Simulation summary

* tetragonal O₆RuSr₂Ti (P4/mmm), (001) biaxial strain, ε = +3%: LDA computed band-gap energy 0.0 eV
* monoclinic MnPS₃ (C2/m), (001) biaxial strain, ε = +0.5%: rev-vdW-DF2 distance from S to its farthest first-shell neighbor 2.047 Å, (001) out-of-plane strain -0.202 %
* hexagonal ordered Ge₀.₇₅Si₀.₂₅ (P6₃mc): revPBE (remark: doubtful: it includes the strain energy of another functional's geometry) ΔEf 0.0 eV atom⁻¹
* rhombohedral FOY (R3̄m), +2.4% biaxial (0001) strain at constant perpendicular cell length: PBEsol conduction-band effective mass 1.34 mₑ